monoclinic HfO₂ [P2₁/c], Hf-site Sc complexed with Hf-site Al, charge -1, spin 1/2, about C1 symmetry, nucleus: Hf with 7 O at 2.03 to 2.28 Å, 3.68 Å from the atom with the most spin
functional: DD-PBE0 on HSE06 geometries
remark: this charge is never the stable one
net spin on the atom (in its Voronoi cell): 0.001 electrons